First-principles data

crystal	space group	system	theory	remark	result
Mn2FeAl	P4/mmm	-	MACE-MPA-0 (machine-learned potential)	doubtful: it relaxed to a cell whose proportions differ from the given one's by over 8%	bulk modulus 137 GPa
K3H2F	P-3m1, trigonal	-	LDA	-	theoretical smallest direct gap 3.743 eV
In3Al2N4As	R3m	-3% biaxial strain in the (10-10) plane	HSE06	-	density of states within about 0.2 eV of the Fermi level 0.041 states/eV per atom; energy relative to the unstrained cell 19.92 meV/atom; mean in-plane stress, positive in tension -6.977 GPa
MnNbAl	P63/mmc	-	SevenNet-l3i5 (machine-learned potential)	-	formation energy -0.3 eV per atom
LuNi4Au	F-43m, cubic	-	LDA	-	formation energy -0.4 eV per atom
TiZr2Si2	P4/mbm	-	PBEsol	-	resistivity at 300 K 44 μΩ cm
TiTaCo2Si2	Amm2, orthorhombic	-	PET-OMat-S (machine-learned potential)	without LO-TO splitting	highest zone-center phonon frequency 408 cm⁻¹
W3N	P6322	-	BEEF-vdW	-	formation energy 0.0 eV per atom
Ag2CdSiSeTe3	Cm, monoclinic	-	HISS	-	volume 30 Å³ per atom
Mo3Ru4Al	Cmmm, orthorhombic	-	HSE06	-	density of states within about 0.2 eV of the Fermi level 0.440 states/eV per atom
InAl2N3	Imm2, orthorhombic	-	r2SCAN	without LO-TO splitting	highest zone-center phonon frequency 736 cm⁻¹
ZrV4W	F-43m, cubic	-	optB88-vdW	without LO-TO splitting	highest zone-center phonon frequency 342 cm⁻¹